Simulation summary

In4GaSb2As3 [Cm], -1% biaxial strain in the (100) plane by DFT-PBEsol -> average volume per atom 28.9 Å³/atom